| formula | case | theory | remark | result |
|---|---|---|---|---|
| dissociative attachment (e + CO → C + O⁻, gas phase) | - | CCSD(T)//ωB97X-D3(BJ) | not checked against measurements | 0 K thermochemical threshold energy 9.61 eV |
| single substitutional Pd impurity in the surface plane of Ru(0001) | - | RPBE on rescaled rev-vdW-DF2 geometries | the same calculation in rev-vdW-DF2 missed its lab check on pure metals | Pd_Ru defect formation energy with chemical potentials from solid Pd and solid Ru -0.27 eV; E_segr from a like site at 4.2 Å depth to this site (negative if exothermic) -0.74 eV |
| β-Si3N4(0001) with 6.0 NH2 and 6.0 NH per nm², after adsorbing 5.3 HCl per nm² | removal of one surface atom as NH3(g), 1.50 nm² cell | RPBE//r2SCAN+rVV10 | not checked against measurements; an upper bound | lowest-energy removal cost among the sites examined, any ligands taken off the surface 0.76 eV |
| a free-standing (001) film of 6 cation layers cut from polar orthorhombic (Pca21) HfO2 | polar axis c, at -1.5% biaxial strain, with 1 × (OH⁻ added on the positive face and H⁺ added on the negative face) per 25 Å² cell | r2SCAN+rVV10 | not checked against measurements | polar displacement at the film center normalized to the bulk value (along the bulk polar direction) 106 %; mid-film cation–anion polar displacement (in-plane magnitude) 0.009 Å; polar displacement of cations relative to anions at the film center, toward the positive surface 0.314 Å |
| the gas-phase dissociative ionization e⁻ + WOI2 → WOI⁺ + I + 2 e⁻ | - | r2SCAN-D4//ωB97X-D3(BJ) | not checked against measurements | 0 K thermochemical threshold energy 11.54 eV |
| gaseous GeCl2(OMe2) | name: dichloro(dimethyl ether)germanium | binary-encounter-Bethe (BEB) theory on Hartree-Fock orbitals with an ωB97M-V threshold | not checked against measurements | electron-impact total ionization cross section (TICS) at 10 eV 0.124 Å²; electron-impact total ionization cross section (TICS) at 12 eV 0.612 Å²; electron-impact total ionization cross section (TICS) at 15 eV 2.46 Å²; electron-impact total ionization cross section (TICS) at 20 eV 6.08 Å²; electron-impact total ionization cross section (TICS) at 30 eV 11.4 Å²; electron-impact total ionization cross section (TICS) at 50 eV 15.7 Å² |
| the aqueous half-reaction [RuF(OH)(H2O)4]²⁺ + e⁻ ⇌ [RuF(OH)(H2O)4]⁺ | - | ωB97M-V/C-PCM//B3LYP-D4 with no outer waters and a literature proton hydration energy | the same calculation in ωB97M-V/SMD missed its lab check | standard reduction potential on the SHE scale 2.33 V |
| Zr:HfO2 in the non-polar Pbcn phase, 25% Zr on cation sites | stress-free, one quasi-random Hf24Zr8O64 cell | HSE06 on r2SCAN+rVV10 geometries | - | calculated band gap E_g (counting any defect levels) 6.4 eV |
| gaseous Mo(iPrCp)2 | name: bis(isopropylcyclopentadienyl)molybdenum | PBE0-D3(BJ)//ωB97X-D3(BJ) | not checked against measurements | electron affinity E(optimized neutral) − E(optimized anion) 0.53 eV; vertical photodetachment energy of the anion 0.64 eV |
| amorphous InGaZnO4 of low density (5.24 g/cm³) | O atom (bonded to 1 Ga and 2 Zn; to 1 In, 1 Ga and 1 Zn without the defect; 2.87 Å from the defect) at interstitial H (charge -1; as a hydroxyl; nearest metals Zn at 2.4 Å, Ga at 2.6 Å, In at 2.6 Å, In at 2.7 Å and Ga at 2.9 Å) | DFT (r2SCAN) | not checked against measurements; a learned potential made the glass; metals trap two of the electrons, and in HSE06 such forms are almost never as stable as charge +1; without the cell's charged background, about 0.2 eV higher per unit of positive charge; with the core hole its sign may differ | initial-state O 1s core-level binding energy shift relative to the O average in the defect-free film -0.75 eV; O 1s binding energy shift without final-state effects, relative to the same atom in the absence of the defect -0.45 eV |
| the reaction Al(acac)Cl2* → Al(acac)Cl* + Cl* on Al-terminated θ-CuAl2(001) | acac: acetylacetonate | optB88-vdW//rev-vdW-DF2 | the same calculation in rev-vdW-DF2 missed its lab check | energy of the activated complex relative to the reactant in the gas phase -1.93 eV |
| Mo(110) (bare) against a-Si3N4 terminated by NH2 at 4.3 per nm² and NH at 4.3 per nm² | initial uptake of bis(tert-butylimido)bis(dimethylamido)molybdenum after the inhibitor acetic acid (100 Pa; a full layer wherever it stays), precursor at 10 Pa | transition-state theory on optB88-vdW//r2SCAN+rVV10 (no better than guessing on published processes) | r2SCAN+rVV10 missed its lab check on sticking probabilities; first steps on ideal surfaces, not a film's selectivity; one patch of a glass that a learned potential made; the slab has a lower form; this approach missed its lab check on selectivity; uptake on Si3N4 is rough | lg of the substrate-to-substrate uptake rate ratio, Mo(110) divided by Si3N4, T = 150 °C 5.6 |